When KAc(SO4)2 (P-1) is calculated with r²SCAN shifted to the HSE06 gap, the refractive index at 589 nm in a direction 20° from the b axis is 1.65, the refractive index n at 12° from [100] (λ = 589 nm) is 1.67 and the refractive index (589 nm, 26° from c) is 1.68. We ran DFT-r2SCAN on La4NiB14 (P4/mnc) and found that its absorption cross section per particle volume (C_abs/V) for a small sphere immersed in water, 400 to 700 nm is 18 μm²/μm³ and its absorption cross section per particle volume (C_abs/V) for a small sphere immersed in water, 700 to 1350 nm is 8.0 μm²/μm³. When Y6Pd2Au (Immm) is calculated with DFT-r2SCAN, the ⟨q_Bader⟩(Y) is 1.18 e, the ⟨q_Bader⟩(Pd) is -2.15 e and the ⟨q_Bader⟩(Au) is -2.78 e. We ran DFT-r2SCAN on Ag2CuSn (F-43m) and found that its volume per atom is 17.4 A^3/atom. We ran DFT-r2SCAN on Sc2MgPt4Ga (R-3m) and found that its reflectance dip wavelength is 400 nm and its minimum reflectance of the dip is 30 %. We ran DFT-r2SCAN on CaPd6Ga4 (P-6m2) and found that its minimum Pd–Ga interatomic distance is 2.52 angstrom and its minimum Ca–Pd interatomic distance is 3.18 angstrom. When Sc3CoRu2Sn3 (P-62m) is calculated with DFT-r2SCAN, the mean Co spin magnetic moment including the spin polarization it induces is 1.02 μ_B. We ran DFT-r2SCAN on CaGaAl (P63mc) and found that its ρλ along the worst axis is 110 ×10⁻¹⁶ Ω m². We ran DFT-r2SCAN on CeIr2B2 (Fddd) and found that its ε2^inter(0.5 eV) is 48, its ε2^inter(0.75 eV) is 29, its ε2^inter(1 eV) is 20, its ε2^inter(1.25 eV) is 15, its ε2^inter(1.5 eV) is 13 and its ε2^inter(2 eV) is 11. We ran DFT-r2SCAN on Sr2Cu4Ga3Al (P-4m2) and found that its minimum Cu–Ga interatomic distance is 2.46 angstrom, its minimum Cu–Al interatomic distance is 2.52 angstrom and its minimum Sr–Cu interatomic distance is 3.28 angstrom. We ran r²SCAN+U shifted to the HSE06 gap on Ba2TmMoO6 (I4/mmm) and found that its n(E ⊥ c) at 589 nm is 2.26 and its real part of the refractive index for E ∥ c at 589 nm is 2.32. When Zr6CP2 (C2/m) is calculated with DFT-r2SCAN, the single-crystal elastic constant C11 is 192 GPa, the single-crystal elastic constant C12 is 98.6 GPa, the single-crystal elastic constant C13 is 94.4 GPa, the single-crystal elastic constant C22 is 257 GPa, the single-crystal elastic constant C23 is 101 GPa and the single-crystal elastic constant C33 is 242 GPa.